Simulation summary

- the gas-phase dissociative electron attachment e⁻ + InI2 → InI + I⁻: ωB97M-V//ωB97X-D3(BJ) (remark: not checked against measurements) thermodynamic threshold energy at 0 K -1.99 eV
- AlHF2 on Al-terminated RuAl(100): rev-vdW-DF2 (remark: this method missed its lab check on binding energies) harmonic free energy of adsorption at 10 Pa and 200 °C -1.08 eV, harmonic free energy of adsorption at 10 Pa and 300 °C -0.81 eV, harmonic free energy of adsorption at 10 Pa and 400 °C -0.54 eV
- 5-layer stack of WSe2 in AbA BaB CbC BcB CbC stacking, stacking listed bottom to top, anions in uppercase: HSE06 on r2SCAN+rVV10 geometries (remark: not checked against measurements) zone-center VBM energy with the top-side vacuum level set to zero -5.226 eV, fraction of the VBM state localized on layer 1 from the bottom 10 %, fraction of the VBM state localized on layer 2 from the bottom 36 %, fraction of the VBM state localized on layer 3 from the bottom 34 %, fraction of the VBM state localized on layer 4 from the bottom 17 %, fraction of the VBM state localized on layer 5 from the bottom 3 %
- P42/nmc tetragonal Hf0.5Zr0.5O2, La on 6.25% of cation sites, compensating O vacancies on 1.56% of O sites, coherent with the (111) plane of the polar phase at +2% biaxial strain, in its own most stable orientation, one SQS supercell (Hf15Zr15La2O63): r2SCAN+rVV10 (remark: the tetragonal cell is distorted, and is tetragonal only on average) mean Born effective charge on La atoms 4.27 e, mean Born effective charge on Hf atoms 5.23 e, mean Born effective charge on Zr atoms 5.31 e, mean Born effective charge on O atoms -2.64 e
- hydroxylated α-cristobalite SiO2(101) with 4.9 single silanols per nm², reaction O-H* + HfCp2Me2 → O-Hf(C5H5)2Me* + CH4 (first ligand exchange), 1.63 nm² supercell: RPBE//r2SCAN+rVV10 (remark: r2SCAN+rVV10 missed its lab check on barriers) forward reaction barrier from the adsorbed state 0.67 eV, transition-state energy relative to the separated reactants 0.95 eV, reverse activation energy from the adsorbed products 2.56 eV, overall energy barrier including desorption (largest rise from any state to a later one) 0.95 eV
- amorphous multicomponent oxide with In, Ga and Zn cations in a mole ratio of 5:1:3, O atom (bonded to 2 In and 2 Zn; 3.09 Å from the defect) at an O vacancy holding one H (charge -1; as H on metal; the missing O was bonded to 2 In, 1 Ga and 1 Zn; nearest metals Ga at 2.0 Å, In at 2.2 Å, In at 2.2 Å, Zn at 2.3 Å and In at 3.4 Å): HSE06 on r2SCAN geometries (remark: such values missed their lab check; a learned potential made the glass; it may ionize in a larger cell; metals trap two of the electrons, and in HSE06 such forms are almost never as stable as charge +1) ¹⁷O quadrupolar coupling constant C_Q 1.38 MHz
- beta-silicon nitride (No. 176), C_{Si}, charge -3, spin 1/2, about C1 symmetry, nucleus: N with 3 Si at 1.66 to 1.89 Å, 2.51 Å from the atom with the most spin: hybrid DFT (HSE06) (remark: this charge is never the stable one) ¹⁴N isotropic hyperfine coupling constant 8.23 MHz, ¹⁴N anisotropic hyperfine constant b (A∥ = a + 2b) 2.01 MHz, ¹⁴N quadrupole coupling constant e²qQ/h -2.02 MHz, EFG asymmetry parameter η 0.34, site spin magnetisation (Voronoi-cell integration) 0.035 electrons, s-projected spin magnetization within the atom's PAW sphere 0.003 electrons
- bare TiN(100), reaction [C4H9S]* + Mo(cht)(CO)3 → [C4H9S]Mo(cht)(CO)2* + CO (Mo(cht)(CO)3 = tricarbonyl(cycloheptatriene)molybdenum) at a full inhibitor layer of butanethiol (bound by BuSH → C4H9S* + ½ H2; 5.6 per nm²), less one molecule per cell,, 1.78 nm² cell: optB88-vdW//r2SCAN+rVV10 (remark: not checked against measurements; a higher saddle may lie on the way; from a constrained structure, not a true saddle; the reference layer relaxed to a lower form; the true top may be higher) transition-state energy relative to the separated reactants 2.36 eV, transition-state energy relative to the adsorbed state 3.09 eV
- EtOH adsorbed on hydroxylated monoclinic HfO2(-111), with 2.3 terminal OH and 2.3 bridging OH per nm², coverage 0.76 per nm², intact: r2SCAN+rVV10 shortest O_ads–Hf_surf bond distance 2.28 Å, shortest H···O hydrogen-bond distance in O-H···O, adsorbate as donor 1.64 Å, largest O-H bond length change upon adsorption 0.045 Å, largest C-O bond length change upon adsorption 0.017 Å
- low-density non-crystalline InGaZnO4 (mass density 5.53 g/cm³), Zn atom (bonded to 4 O; 3.62 Å from the defect) at interstitial H (charge -1; as a hydroxyl; nearest metals Zn at 2.5 Å, Zn at 2.5 Å, Zn at 2.7 Å, Zn at 3.2 Å and Zn at 3.6 Å): HSE06 on r2SCAN geometries (remark: such values missed their lab check; a learned potential made the glass; it may ionize in a larger cell; metals trap two of the electrons, and in HSE06 such forms are almost never as stable as charge +1; includes a lasting rearrangement of the glass) ⁶⁷Zn quadrupolar coupling constant C_Q -14.7 MHz
- gas-phase dissociative ionization e⁻ + GeH2(tBu) → GeH(tBu) + H⁺ + 2 e⁻: CCSD(T)//ωB97X-D3(BJ) (remark: not checked against measurements) thermodynamic threshold energy at 0 K 16.03 eV
- amorphous multicomponent oxide with In, Ga and Zn cations in a mole ratio of 2:1:2, O atom (bonded to 1 In, 1 Ga and 1 Zn at 1.82 to 2.06 Å), non-defective cell, melt-quench realization 1: HSE06 on r2SCAN geometries (remark: such values missed their lab check; a learned potential made the glass; the sign means little, as η is near 1) ¹⁷O quadrupolar coupling constant C_Q 5.30 MHz